diffusion of the pair of substitutional S and a vacancy on Sc sites along the Σ5 (310)[001] symmetric tilt grain boundary in L12 Al3Sc was studied in RPBE (remark: not checked against measurements; a path might leave an antisite behind; may depend on the cell's width; a lower path may exist), where its migration barrier in the easiest direction minus the bulk's equals -0.58 eV and its migration barrier in the easiest direction minus the bulk's, plus the segregation energy equals -2.13 eV.

Within r2SCAN+rVV10, one N₂ molecule on free-standing graphene with an N_4V_2 defect (a divacancy whose 4 rim atoms are N) (in its physisorption well) is found to have a distance of its centre of mass from the sheet's mid-plane of 2.74 Å, a lateral distance of its centre of mass from the defect's centre of 0.23 Å, an acute angle between the molecule's axis and the sheet's normal of 86 degrees, a Bader charge of the molecule of -0.01 e, a shortest distance from the molecule's N to the sheet's N of 3.12 Å and a shortest distance from the molecule's N to the sheet's C of 3.34 Å.

A C atom (in C2H6N; bonded to 3 H and N; one of 2 alike) of the adsorbed product of the step Zr(NMe2)4 → Zr(NMe2)3* + NMe2* on clean m-HfO₂(1̄11) (coverage 0.76 per nm²) was studied in HSE06 ΔSCF on r2SCAN+rVV10 geometries (remark: not checked against measurements; the product may have lower forms), where its core-level C 1s binding-energy shift (relative to C bonded to 3 H and N in gaseous Zr(NMe2)4, a mean over 8 such atoms) equals -1.04 eV.

the reaction [La(C₂H₅O₇P₂)(H₂O)₅](aq) ⇌ [La(C₂H₄O₇P₂)(H₂O)₅]⁻(aq) + H⁺(aq) (ligand, in any protonation state: 1-hydroxyethane-1,1-diphosphonate) was studied in PBE0-D3(BJ)/SMD//B3LYP-D4 with 12 explicit outer waters (remark: the same calculation in ωB97M-V/SMD missed its lab check; the method's mean absolute error on like measurements is 2.2 log units), where its pKa at 25 °C equals 4.4.

the gas-phase protolysis RuF5 + CH3CH(CH3)OH → Ru(CH3CH(CH3)O)F4 + HF was studied in transition-state theory with Eckart tunneling on PBE0-D3(BJ)//ωB97X-D3(BJ) (remark: the same calculation in ωB97M-V missed its lab check on rates; in ωB97M-V at 300 °C it's limited by collisions, so only an upper bound; overstated, as the saddle lies below the reactants), where its log10 of the rate constant in cm³ molecule⁻¹ s⁻¹ (100 °C, high-pressure limit) equals -9.5, its log10 of the rate constant in cm³ molecule⁻¹ s⁻¹ (200 °C, high-pressure limit) equals -9.4, its log10 of the rate constant in cm³ molecule⁻¹ s⁻¹ (300 °C, high-pressure limit) equals -9.4 and its log10 of the rate constant in cm³ molecule⁻¹ s⁻¹ (400 °C, high-pressure limit) equals -9.4.

Gallium impurity atoms dissolved in ruthenium monosilicide (Pm3̄m) (rich limits set by the pure elements or spontaneous vacancies, ignoring other compounds) was studied in r²SCAN (remark: this method missed its lab check; may not be converged with the cell's size; this route is in doubt), where its equilibrium activation energy of diffusion by Ru vacancies, from its most stable site (Ru-rich) equals 7.61 eV, its equilibrium activation energy of diffusion by Si vacancies, from its most stable site (Ru-rich) equals 2.03 eV, its equilibrium activation energy of diffusion by Ru vacancies, from its most stable site (Si-rich) equals 6.80 eV and its equilibrium activation energy of diffusion by Si vacancies, from its most stable site (Si-rich) equals 2.30 eV.

*CHC(C)NH₂ → *CHC(C)NH + *H on the Co/Si-terminated CoSi₂(110) facet was studied in r2SCAN+rVV10//rev-vdW-DF2 (remark: not checked against measurements), where its reaction energy (each species adsorbed separately) equals -0.58 eV.

a slab model of the monoclinic ZrO₂ (111) surface (P21/c, free-standing, 6 cation layers) (bare, doped with 1 Ti for Zr per 49 Å² cell, dopants in the outermost cation layer) was studied in LDA on r2SCAN+rVV10 geometries (remark: the same calculation in r2SCAN+rVV10 missed its lab check), where its segregation energy from the film's middle (negative if favorable) equals -0.318 eV per Ti.